NaAg$_2$Cl$_3$ (#139); MACE-MPA-0 (machine-learned potential); mean atomic volume: 22.5 Å³/atom